First-principles data

4H-SiC (P63mc), Cl on C's site next to interstitial N, 4H polytype, charge -1, spin 1/2, on the hexagonal site of C, about Cs symmetry, nucleus: N with 3 Si at 1.77 to 1.85 Å, part of the defect, 4.09 Å from the atom with the most spin by r²SCAN on HSE06 geometries => ¹⁴N nuclear quadrupole coupling constant -2.13 MHz, net spin within the atom's Voronoi cell 0.004 electrons
hexagonal La2O3 (P-3m1), Si on La's site next to interstitial O, charge 0, spin 1/2, about C1 symmetry, nucleus: O with 1 Si at 1.66 Å and 3 La at 2.63 to 2.79 Å, 4.63 Å from the atom with the most spin by PBEsol on HSE06 geometries (remark: this charge is never the stable one) => Fermi contact hyperfine coupling a$_{iso}$ of ¹⁷O -2.04 MHz, electron–nuclear dipolar coupling constant T for ¹⁷O (A∥ = A$_{iso}$ + 2T) -4.32 MHz, ¹⁷O nuclear quadrupole coupling e²Qq/h -2.93 MHz, net spin within the atom's Voronoi cell 0.026 electrons
tetragonal RuO$_2$ (P4$_2$/mnm, tetragonal), cleavage along the (001) plane, structure type: rutile, bulk interlayer distance at the cut: 1.55 Å, termination: Ru + O on each side by DFT (r2SCAN) (remark: alternating moments, which are left out, would lower it) => cleavage stress σ at an opening of 1.05 Å (unrelaxed) 24.4 GPa, cleavage stress σ at an opening of 1.4 Å (unrelaxed) 13.9 GPa, cleavage stress σ at an opening of 1.9 Å (unrelaxed) 6.12 GPa, cleavage stress σ at an opening of 2.6 Å (unrelaxed) 2.01 GPa, cleavage stress σ at an opening of 3.6 Å (unrelaxed) 0.47 GPa
excess Ni atom in non-crystalline ZrO$_2$, E$_F$ = E$_{CBM}$ − E$_g$/2 by PBEsol on r²SCAN geometries (remark: not checked against measurements; a learned potential made the glass) => lowest-energy charge state 2 e
H$_3$O⁺-assisted hydrolysis of the Hf–N bond of Hf(OH)$_3$-NHHf(OH)$_3$ (a model cluster for the oxidized hafnium nitride surface) in water, 3 additional explicit water molecules, 1 M etchant, hydrolysis by r²SCAN-D4/SMD//B3LYP-D4 (remark: this method missed its lab check; the change with temperature is unreliable; the vibrations don't confirm a saddle; the metal has fewer neighbors than in many solids, so may react far more easily than its film; the metal may hold too few waters; ωB97M-V's barriers on metals are below measured ones; forms with a further bridge, which can be much lower, were left out) => log10 of the per-bond transition state theory rate in s⁻¹ at 80 °C in 1 M etchant 5.3, log10 of the per-bond transition state theory rate in s⁻¹ at 160 °C in 1 M etchant 6.8
clean GaAs(110), F atom (bonded to C; F-C 1.40 Å; one of 2 alike) of intact adsorbed hexafluorobutadiene, adsorbate coverage of 0.74 per nm² by HSE06 ΔSCF on r²SCAN+rVV10 geometries (remark: not checked against measurements) => F 1s binding energy shift with respect to the F–C (1.31 Å) F of the free C$_4$F$_6$ molecule -4.03 eV
orthorhombic PtSi (Pnma, orthorhombic), suspended 1.35 nm diameter [010]-oriented nanowire, 34 atoms per unit cell, composition Pt$_{17}$Si$_{17}$, T = 300 K, transport along the wire axis by RPBE on rescaled r²SCAN geometries (remark: not checked against measurements) => Sharvin conductance at a Fermi-level offset of -0.2 eV 8.39 G₀, Sharvin conductance at a Fermi-level offset of -0.1 eV 9.57 G₀, Sharvin conductance at a Fermi-level offset of +0.1 eV 8.06 G₀, Sharvin conductance at a Fermi-level offset of +0.2 eV 7.42 G₀
the aqueous conversion of [TiCl2(OH)(H2O)3] (octahedral, doublet) to [TiCl2(OH)(H2O)2] (trigonal bipyramidal, doublet), balanced by liquid water by PBE0-D3(BJ)/SMD//B3LYP-D4 with no outer waters (remark: not checked against measurements) => ΔG° at 25 °C 7.7 kJ mol⁻¹
ferroelectric o-phase (Pca21) Hf$_{0.5}$Zr$_{0.5}$O$_2$ (001) layer between two grounded O-terminated RuO$_2$ (100) contacts, 10 cation planes thick, ordered alloy, rutile RuO2 strained to fit the film, abrupt single-domain model, polarization counted from cubic fluorite, at the interface that the polarization points toward by r²SCAN+rVV10 (remark: not checked against measurements; the film reconstructed here) => N$_{contacts}$/A for O(film)–Ru(electrode) 7.6 per nm², min. contact length (film O to electrode Ru) 1.85 Å, interatomic distance averaged over O(film)···Ru(electrode) contacts 2.01 Å, N$_{contacts}$/A for Hf(film)–O(electrode) 5.0 per nm², min. contact length (film Hf to electrode O) 2.02 Å, interatomic distance averaged over Hf(film)···O(electrode) contacts 2.09 Å
cubic ZrC (Fm$\bar{3}$m, cubic), cobalt diffusion via vacancies, substitutional on the Zr site, paired with V_Zr by DFT (r2SCAN) (remark: this method missed its lab check; a lower path may be missing) => extrinsic diffusion activation energy (fixed vacancy concentration) 1.98 eV
Sc in place of one Rh atom 3.7 Å below the Rh(100) surface by RPBE on rescaled rev-vdW-DF2 geometries (remark: the same calculation in rev-vdW-DF2 missed its lab check on pure metals) => Sc-for-Rh substitution energy vs. solid scandium and rhodium -1.83 eV
aqueous [Ru(C2H8N2)(OH)(H2O)3]⁺, octahedral, singlet, ligand bound by 2 amine N; ligand, in any protonation state: ethylenediamine by ωB97M-V/SMD//B3LYP-D4 with 12 explicit outer waters => total intrinsic atomic orbital (IAO) charge on the outer waters 0.00 e
AlEt3 adsorbed on GaN(0001), with OH on three in four of the top Ga atoms and H2O on the rest, coverage 0.95 per nm², intact by HSE06-D3//r²SCAN+rVV10 (remark: not checked against measurements; the slab has an unscreened polarization field; counts from the monomer, though the vapour can be largely dimers; the surface is metastable, as it has a lower form; at best metastable, as a reacted form is lower in r2SCAN+rVV10) => adsorption energy, defined as E(adsorbate/surface) − E(surface) − E(free adsorbate) -1.29 eV
a-In-Zn-O (cation ratio In:Zn = 1:3), O atom (bonded to 4 Zn; 2.75 Å from the defect) at an O vacancy holding one H (charge -1; as H on metal; the missing O was bonded to 1 In and 3 Zn; nearest metals Zn at 1.3 Å, In at 2.0 Å, Zn at 2.1 Å, Zn at 2.3 Å and Zn at 3.1 Å) by DFT (r2SCAN) (remark: not checked against measurements; a learned potential made the glass; it may ionize in a larger cell; metals trap two of the electrons, and in HSE06 such forms are almost never as stable as charge +1; without the cell's charged background, about 0.2 eV higher per unit of positive charge; with the core hole its sign may differ) => initial-state oxygen 1s core-electron binding energy minus its mean value in the film without defects -0.21 eV, initial-state contribution to the O 1s binding energy shift, referenced to the same atom with no defect present 0.07 eV
hexagonal BN, carbon replacing boron neighboring magnesium replacing boron ($\mathrm{C_{B}}$–$\mathrm{Mg_{B}}$), at the measured lattice, charge -1, spin 1/2, about C1 symmetry, nucleus: N with 1 C at 1.43 Å and 2 B at 1.44 to 1.51 Å, 1.43 Å from the atom with the most spin by hybrid DFT (HSE06) (remark: this charge is never the stable one) => PAW-sphere p spin population of the atom -0.014 electrons
SiH3SiH2SiH2 adsorbed on Si-terminated IrSi(011) (axes b < a < c) precovered with 4.4 PF3 per nm², lateral cell area: 1.57 nm² by r²SCAN+rVV10//rev-vdW-DF2 (remark: the same calculation in rev-vdW-DF2 missed its lab check on clean surfaces; an adsorbate has partly split; an adsorbed state may be short-lived) => change in adsorption energy relative to the clean surface (positive = weaker binding) 1.48 eV